With r2SCAN + spin-orbit coupling + Boltzmann transport with a constant relaxation time, we obtain for rock-salt hafnium(IV) carbide (geometry optimized at the r²SCAN level) (remark: the same calculation in r2SCAN missed its lab check on Hall coefficients for a constant mean free path; the mean Hall coefficient's sign depends on the scattering that is assumed) an ordinary RH at 295 K (low-field limit, negative if electron-like) of -0.497 ×10⁻¹⁰ m³/C.

Calculations on one impact of a neutral 6.8 eV Xe atom on uncovered Pt(111) substrate (approach at 30° from perpendicular, extrapolated incoming path passing two first-layer Pt atoms at 1.76 and 1.02 Å, target temperature 0 K, depth increasing inward from the highest host atom) with r2SCAN molecular dynamics (remark: one trajectory, not a mean) yield a slab KE at t = 113.7 fs of 1.29 eV, a slab KE at t = 149.7 fs of 1.93 eV, a slab KE at t = 215.7 fs of 1.44 eV, a slab KE at t = 245.7 fs of 1.16 eV, a slab KE at t = 275.7 fs of 1.19 eV and a slab KE at t = 335.7 fs of 1.97 eV.

Calculations on the gas-phase reaction HfPh(OMe)3 → Hf(OMe)3 + Ph with a collision-limit estimate on ωB97M-V//PBE0-D3(BJ) (remark: not checked against measurements) yield a log10 of an upper bound on the high-pressure rate constant in s⁻¹ at 200 °C of -20.3, a log10 of an upper bound on the high-pressure rate constant in s⁻¹ at 300 °C of -13.2 and a log10 of an upper bound on the high-pressure rate constant in s⁻¹ at 400 °C of -8.2.

With HSE06 on r2SCAN geometries, we obtain for an In atom (bonded to 5 O; 3.98 Å from the defect) (the higher in coupling of 2 such) at an O vacancy (charge 0; the missing O was bonded to 2 In and 1 Ga; nearest metals In at 1.6 Å, In at 1.8 Å, Ga at 2.8 Å, In at 3.2 Å and In at 3.9 Å) in amorphous In-Ga-Zn oxide (In:Ga:Zn = 4:1:1) (remark: such values missed their lab check, which had only other elements; a learned potential made the glass; includes a lasting rearrangement of the glass) a ¹¹⁵In C_Q of 248 MHz.

Calculations on Ti on S's site in free-standing monolayer 2H-MoS2 with HSE06 (remark: a lower bound, as the guest's own compounds aren't counted; not checked against measurements) yield an E_f(q = 0), Mo-rich, μ_Ti = μ(hcp Ti) of 0.96 eV and an E_f(q = 0), S-rich, μ_Ti = μ(hcp Ti) of 2.42 eV.

Calculations on the band of the Al-N stretch of NH bonded to Al and N (mixed with the skeletal bend at NH2 bonded to Al and N; one mode per cell) at the reacting site after the step N2H4(g) → N2H3* + H* (at two bonded surface atoms (bare Al and bare N)) on clean AlN(10-10) (1.2 nm² supercell) with PBEsol (remark: the product may have lower forms) yield an ω_harm of 646 1/cm.

With r2SCAN, we obtain for 1L-NbOI2 (NbOI2-type) (biaxially strained by -2%, initialized in a polar state and then relaxed) (remark: not checked against measurements; it has no polar well) a lattice constant along the metal-oxygen chain axis of 3.837 Å, a lattice constant along the halogen-bridged axis of 7.399 Å, a thickness t between the top and bottom planes of atoms of 4.63 Å, a metal dimerization (long minus short metal-metal distance across the halogen bridges) of 1.247 Å, a 2D stress along the metal-oxygen chain axis (positive if tensile) of -2.44 N/m and a 2D stress along the halogen-bridged axis (positive if tensile) of -1.63 N/m.

With harmonic transition-state theory on r2SCAN+rVV10//rev-vdW-DF2, we obtain for the reaction cyclo[C(CH3)CH2CH2CHCH]* → MeCpH* + H* on Rh(111) (MeCpH: 1-methylcyclopentadiene) (remark: the same calculation in rev-vdW-DF2 missed its lab check on barriers; the saddle is mainly another motion than the bond's breaking; the slab's lower magnetic state isn't used) a log10 of the forward rate constant in s⁻¹ at 200 °C of 8.5, a log10 of the forward rate constant in s⁻¹ at 300 °C of 9.2, a log10 of the forward rate constant in s⁻¹ at 400 °C of 9.7 and a lg(k_rev/s⁻¹) at 300 °C, site-normalised, unit coverages of 4.3.

With r2SCAN+rVV10, we obtain for a TiN/Hf0.5Zr0.5O2/TiN capacitor (polar Pca2_1 (001) film, (110) electrodes, short-circuited) (8 cation planes thick, ordered alloy, rock-salt TiN strained to fit the film, abrupt single-domain model, polarization counted from cubic fluorite, planes counted from the interface that the polarization points away from) (remark: not checked against measurements) a cation–anion polar displacement along the film normal in cation plane 2 of 0.16 Å, a cation–anion polar displacement along the film normal in cation plane 3 of 0.21 Å, a cation–anion polar displacement along the film normal in cation plane 4 of 0.22 Å, a cation–anion polar displacement along the film normal in cation plane 5 of 0.22 Å, a cation–anion polar displacement along the film normal in cation plane 6 of 0.21 Å and a cation–anion polar displacement along the film normal in cation plane 7 of 0.17 Å.

Calculations on a Zn atom (bonded to 4 O; 2.50 Å from the defect) at interstitial H (charge -1; as a hydroxyl; nearest metals In at 2.2 Å, Zn at 2.4 Å, Zn at 2.5 Å, In at 2.5 Å and In at 2.9 Å) in amorphous indium gallium zinc oxide with an atomic ratio of In:Ga:Zn = 5:1:6 with r2SCAN (remark: such values missed their lab check; a learned potential made the glass; metals trap two of the electrons, and in HSE06 such forms are almost never as stable as charge +1; includes a lasting rearrangement of the glass) yield a QCC C_Q for Zn-67 of 18.4 MHz and an EFG asymmetry parameter η of 0.56.

With LAK on r2SCAN geometries, we obtain for an O atom (bonded to 3 In and 1 Zn; 2.75 Å from the defect) at an O vacancy holding one H (charge -1; as H on metal; the missing O was bonded to 2 In and 1 Zn; nearest metals In at 2.0 Å, In at 2.1 Å, Zn at 2.7 Å, Zn at 3.5 Å and In at 3.6 Å) in amorphous InGaZnO4 of low density (5.53 g/cm³) (remark: such values missed their lab check; a learned potential made the glass; it may ionize in a larger cell; metals trap two of the electrons, and in HSE06 such forms are almost never as stable as charge +1) a ¹⁷O quadrupole coupling constant (C_Q) of -2.10 MHz.

Calculations on the reaction (CF3CO)2O(g) → CF3CO2(g) + CF3CO(g) (parent molecule: trifluoroacetic anhydride) with ωB97M-V//ωB97X-D3(BJ) (remark: not checked against measurements) yield a ΔE_diss(0 K) of 3.93 eV.

Calculations on an O atom (bonded to 4 In at 2.12 to 2.52 Å) in amorphous In-Ga-Zn oxide (In:Ga:Zn = 10:1:1) (defect-free, quenched sample 4) with HSE06 on r2SCAN geometries (remark: such values missed their lab check; a learned potential made the glass) yield a ¹⁷O quadrupole coupling constant (C_Q) of 1.32 MHz.

With r2SCAN+rVV10, we obtain for EtSH adsorbed on amorphous Si2N2O with 1.7 NH2, 3.4 OH and 3.4 NH per nm² (coverage 0.85 × 10¹⁴ cm⁻², molecular state) (remark: one small patch, and a learned potential made the glass; the surface is metastable, as it has a lower form) a surface preparation energy (distortion to the adsorption geometry) of 0.04 eV, an adsorbate deformation energy of 0.00 eV, an interaction energy between the distorted adsorbate and distorted surface of -0.59 eV and a nonlocal dispersion contribution to the adsorption energy of -0.26 eV.

With r2SCAN+rVV10, we obtain for a neutral Be atom on Ga's site in clean GaAs(001)-c(4×4)β surface (surface cell area 1.28 nm²) a mean Be–host bond distance with Be in the 3rd atomic layer of 2.23 Å, a mean length of the Be atom's bonds to the host (in the fifth atomic layer) of 2.29 Å, a mean length of the Be atom's bonds to the host (in the seventh atomic layer) of 2.27 Å and a mean length of the Be atom's bonds to the host (in the ninth atomic layer) of 2.28 Å.

With r2SCAN, we obtain for vacancy-compensated Fe-doped Pca2₁ ZrO2, Fe on 12.5% of cation sites and vacancies on 3.12% of O sites (at zero stress, single quasirandom Zr28Fe4O62 supercell without domain walls, tensor axes: 1 long axis, 3 along P (P = 0 in fluorite)) (remark: not checked against measurements; the polar phase is strongly distorted) a d33 piezoelectric coefficient of -1.8 pm/V, a d31 piezoelectric coefficient of -3.1 pm/V, a d32 piezoelectric coefficient of -3.8 pm/V, a d15 piezoelectric coefficient of -2.9 pm/V, a d24 piezoelectric coefficient of 10.2 pm/V and a d33,f piezo coefficient of a clamped thin film (c-axis direction) of -3.88 pm/V.

With harmonic transition-state theory on RPBE//rev-vdW-DF2, we obtain for the reaction Al(CH3CH(CH2)CH3)2(N(CH3)2)* → Al(CH3CH(CH2)CH3)2* + N(CH3)2* on Al-terminated Al3Ta(110) a log10 of the forward rate constant in s⁻¹ at 200 °C of 7.5, a log10 of the forward rate constant in s⁻¹ at 300 °C of 8.6, a log10 of the forward rate constant in s⁻¹ at 400 °C of 9.4, a lg(k_rev/s⁻¹) at 300 °C, site-normalised, unit coverages of 6.8 and a log10 of the reaction probability per gas-surface collision at 300 °C of -10.1.

With B2GP-PLYP-D3(BJ)//ωB97X-D3(BJ), we obtain for Cl⁺ fragment ion production via e⁻ + TiCl3(NSi2H6) → TiCl2(NSi2H6) + Cl⁺ + 2e⁻ in the gas phase (remark: not checked against measurements) a thermodynamic threshold (T = 0 K) of 17.14 eV.

Calculations on the reaction Hf(NMe2)4 → C8H23HfN4* + H* (by C-H scission; Hf(NMe2)4 = tetrakis(dimethylamido)hafnium) at a full inhibitor layer of (dimethylamino)trimethylsilane (bound by SiMe3(NMe2) → SiC5H14N* + ½ H2; 1.9 per nm²) on bare (0001) face of ruthenium (at a gas pressure of 10 Pa, in a 1.57 nm² simulation cell) with transition-state theory on rev-vdW-DF2//r2SCAN+rVV10 (remark: not checked against measurements; the inhibitors move aside, over an unknown barrier; with estimated vibrations) yield an Arrhenius activation energy Ea with the adsorbed state as initial state, T = 250 °C of 0.91 eV, a base-10 logarithm of the unimolecular rate constant from the adsorbed state in s⁻¹ at 250 °C of -0.2, a log10(k_rev/s⁻¹) at 250 °C of 7.3 and a log10 of the reactive sticking coefficient at 250 °C of -14.8.

Calculations on the band of the symmetric C-H stretch of CH3 bonded to Si (2 modes per cell) at the reacting site after the step O-H* + O-SiMe2(NMe2)* → (O)2SiMe2* + HNMe2 (earlier: SiMe2(NMe2)2 binds at O-H and loses NMe2 as HNMe2) on amorphous SiO2 surface carrying 4.1 × 10¹⁴ OH/cm² (1.5 nm² supercell) with PBEsol (remark: not checked against measurements; one small patch, and a learned potential made the glass; the product may have lower forms; rough, from few k-points) yield an in-plane IR intensity per cell (x + y) of 3.9 km/mol.

Calculations on a Si dangling bond with two C back-bonds and one N back-bond near the nitridated SiO2/4H-SiC(11-20) interface (0.6 Å into the 4H-SiC from interface 2, total charge 0, reaction: Si• + HF → Si-F + H) with r2SCAN+rVV10 (remark: one path at one site in one model; not checked against measurements) yield a forward energy barrier of 0.73 eV, a reverse barrier of 1.64 eV and an energy difference between final and initial states, E_f − Ei of -0.92 eV.

Calculations on the reaction SiH2Cl2(g) → SiHCl2* + H* (dissociative adsorption) at the two atoms of one dimer (bare Si and bare Si) on clean (001)-oriented Si0.75Ge0.25 surface with a 2×1 surface unit cell (surface cell area 2.41 nm²) with rev-vdW-DF2//r2SCAN+rVV10 (remark: r2SCAN+rVV10 missed its lab check on barriers; one random arrangement of the alloy) yield a transition-state energy relative to the adsorbed state of 0.29 eV, a ΔETS with reactants at infinite separation as reference of -0.15 eV, a reverse barrier of 1.98 eV and an overall activation energy, largest rise from any state to a later one of 0.29 eV.

Calculations on aqueous-phase [In(C3H5NO2S)(H2O)4]+ (octahedral, singlet, ligand bound by 1 amine N and 1 thiol S; ligand, in any protonation state: L-cysteinate) with ωB97M-V/SMD//B3LYP-D4 with 12 explicit outer waters yield a total intrinsic atomic orbital (IAO) charge on the outer waters of 0.35 e.

Calculations on H2 on (110)-oriented tetragonal MoSi2 with a mixed Mo/Si terminating layer with detailed balance with unit sticking on r2SCAN+rVV10//rev-vdW-DF2 (remark: the same calculation in rev-vdW-DF2 missed its lab check on binding energies) yield a base-10 logarithm of the desorption rate constant in s⁻¹ at 200 °C of 7.7, a base-10 logarithm of the desorption rate constant in s⁻¹ at 300 °C of 8.9 and a base-10 logarithm of the desorption rate constant in s⁻¹ at 400 °C of 9.7.

Calculations on Mo substituting for one Sc atom at a depth of 2.6 Å in Al/Sc-terminated Al3Sc(111) with rev-vdW-DF2 (remark: run without spin, though it may be magnetic) yield a z(Mo) − z(top atoms of clean surface) of -2.83 Å, an off-center displacement of Mo of 0.24 Å, a shortest d(Mo–Al) of 2.69 Å, a Bader effective charge of Mo of -1.37 e and a maximum displacement of the host atoms of 0.14 Å.

With RPA+rSE@PBEsol//r2SCAN+rVV10, we obtain for H2S adsorbed on aminated monoclinic HfO2(001), with 3.8 bridging NH2 and 3.8 bridging OH per nm² (coverage 0.95 per nm², intact) (remark: not checked against measurements; the surface is metastable, as it has a lower form) an E_ads (negative for stable adsorption) of -0.50 eV.

With HSE06+rVV10 on r2SCAN+rVV10 geometries, we obtain for Co single atom + V_S(top) in free-standing 1T-ZrS2 monolayer (remark: the same calculation in r2SCAN+rVV10 missed its lab check) an adsorption energy at the most stable site, relative to the isolated atom (positive = bound) of 3.32 eV, an energy of the transition state for crossing the sheet, with the free atom as zero of -1.54 eV, an energy of the lowest-energy site referenced to the adatom on the pristine sheet of -0.29 eV and a relative energy of the pass-through transition state (zero: adatom on pristine sheet) of 1.50 eV.

Calculations on rocksalt-structured ZnO with substitutional Cd at a cation fraction of 25% (zero external stress, random alloy modelled by one Zn36Cd12O48 SQS) with r2SCAN+rVV10 yield an effective coordination number of zinc of 5.8, an average bond length lav of Zn of 2.142 Å, an effective coordination number of cadmium of 5.9, an average bond length lav of Cd of 2.283 Å, an effective coordination number of oxygen of 5.7 and an average bond length lav of O of 2.169 Å.

With RPA+rSE@PBEsol//r2SCAN+rVV10, we obtain for RuCp2 adsorbed on amorphous Al2O3 with 7.2 OH per nm² (coverage 0.90 × 10¹⁴ cm⁻², molecular state) (remark: not checked against measurements; one small patch, and a learned potential made the glass; the surface is metastable, as it has a lower form) an E_ads (negative for stable adsorption) of -0.77 eV.

With r2SCAN+rVV10//rev-vdW-DF2, we obtain for the reaction AlH(EtCp)* → AlH* + (EtCp)* on Al/Ni-terminated NiAl(110) (remark: the same calculation in rev-vdW-DF2 missed its lab check) a transition-state energy relative to the adsorbed reactant of 1.77 eV.

Calculations on F on a lattice site in diamond cubic elemental silicon (neutral charge state, 1 unpaired electron, off-site F, resembling a vacancy–interstitial pair, defect concentration 1 × 10²⁰ cm⁻³) with HSE06 (partly with r2SCAN force constants) + T-matrix and Boltzmann transport (remark: the same calculation in r2SCAN missed its lab check; leaves out scattering by the defect's spin or reorientation; rough, as its spin state depends on the k-points; rough, as an atom is too loosely held to be harmonic) yield a relative decrease in lattice thermal conductivity κL at 300 K of 71 % and an excess thermal resistivity at 300 K of 14 m K/kW.

With PBEsol, we obtain for Ba-doped antipolar orthorhombic Pbca ZrO2 with 3.12% Ba on the cation sites and 1.56% charge-compensating O vacancies on the O sites (film constrained in plane to the (001) net of the polar phase, biaxially strained by -3%, own lowest-energy orientation, alloy modeled by one Zr31BaO63 SQS) (remark: not checked against measurements) a smallest pseudocubic lattice constant of 4.901 Å, an intermediate pseudocubic lattice parameter of 5.118 Å and a longest pseudocubic axis of 5.316 Å.